Computed values

r²SCAN gives Zr4Nb4Si8Sb4Se3S (P4mm) a heat of formation of -0.8 eV per atom.

r²SCAN gives monoclinic ScInAl<sub>2</sub>O<sub>6</sub> (P2<sub>1</sub>/m) a K<sub>0</sub> of 225 GPa.

HSE06 gives Bi4Ta3IO16 (P1) a calculated electronic band gap of 3.5 eV.

r2SCAN+rVV10 predicts that the (100) surface of NaTlBi2Ti2O8 (P21) (against: CdTe) has a semi-local DFT ionization potential (IP) of 4.45 eV and an E<sub>vac</sub> − E<sub>CBM</sub> (semilocal DFT) of 2.11 eV.